Calculated properties

r2SCAN+rVV10 predicts that the reaction Zn-O + HCl → Zn-Cl + H-O of one molecule with one Zn-O bond in amorphous InGaZnO$_4$ network (at one 2.01 Å bond picked as typical, with the attacked Zn bonded to 4 O, and the leaving O to 2 Zn and 2 In at angles of 107°, 118° and 127° to the bond, before the molecule comes) (remark: a learned potential made the glass) has a net Bader charge of the zinc atom under attack of 1.27 e and a Bader charge on the leaving O atom of -1.28 e.